rhombohedral Au1 Cr1 F6 (R-3) was studied in r2SCAN+U, where its site moments (Cr) equals 2.24 μB, its site moments (Au) equals -0.97 μB and its site moments (F) equals -0.11 μB.